First-principles data

* HN(CH3)2(ads) → N(CH3)2(ads) + H(ads) on the Mo(111) surface: r2SCAN+rVV10//rev-vdW-DF2 (remark: not checked against measurements) reaction energy (each species adsorbed separately) -0.76 eV